Within r2SCAN+rVV10, GeInTe (R-3m) (remark: without scattering by electrons) is found to have a r2SCAN phonon thermal conductivity in the a direction at room temperature from Boltzmann transport theory of 13.37 W/m·K, a BTE-calculated b-direction phonon thermal conductivity κph at room temperature in r2SCAN of 13.37 W/m·K, a c-axis lattice thermal conductivity at room temperature from the Boltzmann transport equation with r2SCAN of 1.70 W/m·K, a r2SCAN-BTE orientationally averaged lattice thermal conductivity at room temperature in the isotopically pure limit of 10.00 W/m·K and a lattice thermal conductivity along the most conductive direction at room temperature (BTE, r2SCAN) of 13.37 W/m·K.